[PBE] TaNbC2 in P-6 (remark: doubtful: the cell's symmetry or starting geometry may have kept it from a lower structure): electronic density of states near the Fermi level (within about 0.4 eV) = 0.586 states/eV per atom